Simulation summary

low-density a-InGaZnO₄ model with ρ = 5.24 g·cm⁻³, O atom (bonded to 1 In, 1 Ga and 1 Zn; 2.77 Å from the defect) at an O vacancy holding two H (charge +2; as one H on metal and a hydroxyl; the missing O was bonded to 2 Ga and 2 Zn; nearest metals Ga at 1.8 Å, Ga at 1.9 Å, Zn at 2.6 Å, Zn at 3.4 Å and Zn at 3.6 Å) / DFT-r2SCAN (remark: not checked against measurements; a learned potential made the glass; includes a lasting rearrangement of the glass; without the cell's charged background, about 0.2 eV higher per unit of positive charge; with the core hole its sign may differ) / initial-state ΔBE(O 1s) vs. the O mean in the defect-free film: -0.55 eV / defect-induced initial-state shift in the O 1s binding energy of the same atom: -0.06 eV